DFT results

Co3InSnS2 in R-3m, Br on S's site, in the growth that favours it most | r2SCAN with HSE06 band edges | defect formation energy E^f for a mid-gap Fermi level 1.60 eV
orthorhombic calcium indium sulfide (CaIn2S4) in Cccm, S vacancy defect, 8k site at (0.25, 0.25, 0.18) | r2SCAN with HSE06 band edges (remark: further charges may be stable) | (+2/0) CTL above the VBM 1.31 eV | (+2/0) CTL below the CBM 1.80 eV | (0/-2) CTL above the VBM 2.47 eV | (0/-2) CTL below the CBM 0.64 eV
rhombohedral silicon oxide phosphate (Si5O(PO4)6) in R-3, Cl on the O site, 18f site at (0.06, 0.21, 0.96), most favorable growth conditions for the defect | r2SCAN with HSE06 band edges (remark: further charges may be stable) | defect formation energy E^f for a mid-gap Fermi level 2.38 eV
C7H10N2 in P21/c, self-trapped electron | r2SCAN+rVV10 | trapping energy E_trap 0.20 eV | Ec − Et 0.69 eV | lattice distortion energy 0.49 eV | hopping barrier 0.08 eV
orthorhombic LaNi2In in Pmma, In and Ni on each other's sites, charge: 0 | r2SCAN meta-GGA | energy required to interchange two atoms on nearby lattice sites 1.21 eV
cubic lutetium aluminum garnet (Lu3Al5O12) in Ia-3d, F on the O site, in the growth limit that most favours this defect | r2SCAN with HSE06 band edges (remark: further charges may be stable) | defect formation energy E^f for a mid-gap Fermi level -0.56 eV
NASICON-type MnTi4(PO4)6(0001) slab, outermost layer Ti, subsurface 3 O, from the bulk band edges | r2SCAN+U | CBM depth below vacuum 4.90 eV
corundum aluminium oxide, interstitial Au diffusion, +1 charge state | HSE06 hybrid DFT | migration energy (Em) for three-dimensional transport 1.37 eV
YAl3N4 in Cm, Y vacancy | HSE06 hybrid DFT | photoluminescence linewidth at room temperature for recombination of a valence-band hole with the defect in charge state -1 0.75 eV
Cs2KFeF6 double perovskite(110) slab, outermost layer 2 F, subsurface Cs2KFeF2 | r2SCAN+U | offset of occupied surface levels above the VB edge 0.61 eV | mean in-plane tensile surface stress 0.1 N/m
Nb7B6C3 in Cmmm, (021) surface, ending in Nb over Nb | r2SCAN meta-GGA | workfunction 4.28 eV
tetragonal Y2Zr8O19(001) slab in P-4m2, outermost layer O, subsurface Zr, O, O and Zr, from the bulk band edges | r2SCAN meta-GGA | ionization energy 7.59 eV